First-principles data

| Formula | Symmetry | Method | Remark | Formation energy per atom [eV/atom] |
|---|---|---|---|---|
| BeRb₄P₂ | R3̄m, No. 166 | r2SCAN meta-GGA | - | -0.5 |
| HfSi₂GeSe₈ | Cmm2, No. 35 | HSE06 hybrid DFT | doubtful: it includes the strain energy of another functional's geometry | -0.3 |
| NiPdSi₂ | Pmm2, No. 25 | PET-OMat-S (machine-learned potential) | - | -0.4 |
| Sr2YLaIr | P4/mmm | PET-MAD-S 1.6 (machine-learned potential) | - | 0.0 |
| ZnSn₂PbS₄ | Cm, No. 8 | MACE-MPA-0 (machine-learned potential) | - | -0.5 |
| GaIn₃TeSeS₂ | Cm, No. 8 | PBEsol+D3(BJ) | - | -0.5 |
| Cu₅Ge | R32, No. 155 | SOGGA | - | -0.1 |
| Pb6S5 | C2/m | r2SCAN meta-GGA | - | -0.5 |
| MgLaPtAu | R3m | N12 | - | -0.8 |
| PbSi₄C₄Sn | P3m1, No. 156 | r²SCAN-L | - | 0.2 |
| Ta₂ZrHfSi₂ | Fmm2, No. 42 | r2SCAN meta-GGA | - | -0.7 |
| InRaO₆I | P312, No. 149 | HSE06 hybrid DFT | - | -1.4 |
| Ru₂MoHf₃ | P4/mmm, No. 123 | GGA-PBEsol | - | -0.5 |
| InLa₃O | P4/mmm, No. 123 | r2SCAN meta-GGA | - | -1.4 |
| WTiGe₂Si₂ | C2, No. 5 | DFT-LDA | doubtful: it includes the strain energy of another functional's geometry | -0.3 |
| NbTaSc₆O₂ | Fm3̄m, No. 225 | r2SCAN meta-GGA | - | -1.1 |
| SnAgMg | F4̄3m, No. 216 | PET-OMat-S (machine-learned potential) | - | -0.2 |
| GaInN₂ | R3m, No. 160 | r2SCAN meta-GGA | - | -0.3 |
| CdHgSnGeAs4 | I-4 | HSE06 hybrid DFT | - | -0.1 |
| MoHfC | P31m, No. 157 | HSE06 hybrid DFT | doubtful: it includes the strain energy of another functional's geometry | -0.5 |
| Al₂Ga₂TeS₃Se₂ | P1, No. 1 | r2SCAN meta-GGA | - | -0.9 |
| Lu₂MgSiO₆ | I4/m, No. 87 | GGA-PBEsol | - | -3.1 |
| GaCu₃Sr | I4mm, No. 107 | MACE-MPA-0 (machine-learned potential) | - | -0.1 |
| ScVB4 | P6/mmm | MS-B86bl | - | -0.8 |
| Zn₂SiGeN₄ | Pc, No. 7 | r²SCAN+D3(BJ)-ATM | doubtful: it includes the strain energy of another functional's geometry | -0.7 |
| SnMgP₂ | I4̄2d, No. 122 | HSE06 hybrid DFT | - | -0.4 |
| Li2MgGeSe4 | I-4 | r2SCAN meta-GGA | - | -1.1 |
| Al₅Cu₂Ru₃ | P4/mmm, No. 123 | GGA-PBEsol | - | -0.5 |
| InCu₂Ni | P4/mmm, No. 123 | GGA-PBEsol | - | 0.0 |
| Al₅As₄Sb | Imm2, No. 44 | PET-OMAD-S (machine-learned potential) | - | -0.4 |
| double perovskite MoMgBa₂O₆ | - | r2SCAN meta-GGA | - | -2.9 |
| AlAg₄ | Immm, No. 71 | HSE06 hybrid DFT | doubtful: it includes the strain energy of another functional's geometry | 0.0 |